{"compound": "fourfold vacancy in HfO2 at Δμ(O) = −3 eV", "method": "VASP (PBEsol, Makov-Payne)", "remark": "Fermi level 2 eV below the conduction edge", "formation energy [eV]": 2.55}